Calculated properties

reaction Ru(C2H5)Cp(CO)2* → Ru(CH3CH)Cp(CO)2* + H* on Ru(10-11) by harmonic transition-state theory on r2SCAN+rVV10//rev-vdW-DF2 (remark: the same calculation in rev-vdW-DF2 missed its lab check on barriers; an adsorbate's ring lies on the surface, and has nearly left its metal; the barrier may be far too high, as the path may not begin at the reactant's lowest pose) => log10(k_rev/s⁻¹) at 300 °C, per site at unit coverages -3.9
adsorbed SiH2Cl2 → adsorbed SiHCl2 + adsorbed H on Co/Si-terminated CoSi(100) bearing 2.6 acac ligands per nm², 1.56 nm² cell, acac: acetylacetonate by harmonic transition-state theory on optB88-vdW//rev-vdW-DF2 (remark: the same calculation in rev-vdW-DF2 missed its lab check on clean surfaces' barriers) => log10(k_rev/s⁻¹) at 300 °C, per site at unit coverages 3.4
reaction Cu(dmap)2* → Cu(CH3N(CH2)CH2CH(CH3)O)(dmap)* + H* on Al/Cu-terminated θ-CuAl2(101), dmap: 1-dimethylamino-2-propoxide by harmonic transition-state theory on rev-vdW-DF2 (remark: this method missed its lab check on barriers; the surface itself rearranges; it probably has a faster way to split) => log10(k_rev/s⁻¹) at 300 °C, per site at unit coverages -1.7
dissociation of adsorbed SiH4 into SiH3* and H* on Si-terminated TaSi2(10-12) bearing 3.9 N(CH3)2 per nm², A = 1.53 nm² by harmonic transition-state theory on RPBE//rev-vdW-DF2 (remark: the surface itself rearranges; the layer rearranges into a higher form than its reference, and a lower one may exist) => log10(k_rev/s⁻¹) at 300 °C, per site at unit coverages 7.9
reaction MoCp2* → Mo(cyclo[CCHCHCHCH])(Cp)* + H* on Mo(111) by harmonic transition-state theory on r2SCAN+rVV10//rev-vdW-DF2 (remark: the same calculation in rev-vdW-DF2 missed its lab check on barriers; an adsorbate's ring lies on the surface, and has nearly left its metal) => log10(k_rev/s⁻¹) at 300 °C, per site at unit coverages 2.8
reaction AlH2(EtCp)* → AlH2* + (EtCp)* on Al-terminated Ni2Al3(10-11) by harmonic transition-state theory on rev-vdW-DF2 (remark: this method missed its lab check on barriers) => log10(k_rev/s⁻¹) at 300 °C, per site at unit coverages 4.9, log10 of the reactive sticking probability at 300 °C 0.0
Ir(cyclo[CCHCHCHCH])(cod)* → Ir(cod)* + cyclo[CCHCHCHCH]* on Ir(100), cod: 1,5-cyclooctadiene by harmonic transition-state theory on optB88-vdW//rev-vdW-DF2 (remark: the same calculation in rev-vdW-DF2 missed its lab check on barriers; only an estimate, as no saddle converged) => log10(k_rev/s⁻¹) at 300 °C, per site at unit coverages 11.6
SiBrI3* → SiI3* + Br* on the Si-terminated (10-11) surface of hexagonal MoSi2 by harmonic transition-state theory on rev-vdW-DF2 (remark: this method missed its lab check on barriers; the surface itself rearranges; an adsorbate has partly split) => log10(k_rev/s⁻¹) at 300 °C, per site at unit coverages -7.1
the reaction Rh(EtCp)(chd)* + O* → Rh(cyclo[C(CHCH3)CHCHCHCH])(chd)* + OH* on Rh(111), chd: 1,3-cyclohexadiene by harmonic transition-state theory on RPBE//rev-vdW-DF2 (remark: an adsorbate's ring lies on the surface, and has nearly left its metal) => log10(k_rev/s⁻¹) at 300 °C, per site at unit coverages 0.6
SiH4* scission to SiH3* + H* over Ni-terminated δ-phase Ni2Si (100) (lattice axes b < a < c) carrying 2.9 preadsorbed CH2CHCH2 per nm², A = 1.05 nm² by harmonic transition-state theory on rev-vdW-DF2 (remark: this method missed its lab check on clean surfaces' barriers; the layer rearranges into a higher form than its reference, and a lower one may exist; no saddle was found on the path) => log10(k_rev/s⁻¹) at 300 °C, per site at unit coverages 11.7, log10 of the reactive sticking probability at 300 °C, assuming no blocking by the layer 0.0
reaction Si3H8* + F* → SiH3SiH2SiH2* + HF* on Si-terminated tetragonal WSi2(112) precovered with 14.5 F per nm², A = 1.24 nm² by harmonic transition-state theory on r2SCAN+rVV10//rev-vdW-DF2 (remark: the same calculation in rev-vdW-DF2 missed its lab check on clean surfaces' barriers; the surface itself rearranges; the layer rearranges into a lower form than its reference; the layer rearranges into a higher form than its reference, and a lower one may exist; the layer has a lower arrangement that the search missed; may include a further rebuilding of the surface) => log10(k_rev/s⁻¹) at 300 °C, per site at unit coverages -3.5
elementary step *SiBr3I → *SiBr3 + *I on the Si/Ti-terminated (131) facet of TiSi2 (C54 structure, a < b < c) by harmonic transition-state theory on optB88-vdW//rev-vdW-DF2 (remark: the same calculation in rev-vdW-DF2 missed its lab check on barriers; it probably has a faster way to split; no saddle, as the path falls straight to the products) => log10(k_rev/s⁻¹) at 300 °C, per site at unit coverages 0.8, log10 of the reactive sticking probability at 300 °C 0.0